Simulation summary

Calculations on monoclinic Ag2InSe2S (space group Cc, no. 9) with r2SCAN+rVV10 yield an E_f of -0.30 eV per atom.

Calculations on YZn13 (space group Fm-3c) with r2SCAN yield an E_f of -0.19 eV per atom.

With r2SCAN, we obtain for orthorhombic Ca2MgIr2Al (space group Ibam, no. 72) an E_f of -0.56 eV per atom.

Calculations on HfIn (space group P2/m) with r2SCAN yield an E_f of -0.20 eV per atom.

With r2SCAN, we obtain for tetragonal LuFe4Al8 (space group I4/mmm, no. 139) an E_f of -0.38 eV per atom.

Calculations on orthorhombic CaPb2PtO6 (space group Cmmm, no. 65) with r2SCAN yield an E_f of -1.42 eV per atom.

With r2SCAN, we obtain for trigonal BaMgZn2Ge2 (space group P-3m1, no. 164) an E_f of -0.39 eV per atom.

Calculations on tetragonal ordered TiCoNiGa0.5Al0.5 (space group P-4m2, no. 115) with r2SCAN yield an E_f of -0.58 eV per atom.